Formula; Space group; Case; Method; Surface energy per unit area [J m-2]
(100) Hf2IrSi2 surface; Immm; thickness t = 7.5 Å; r2SCAN meta-GGA; 2.64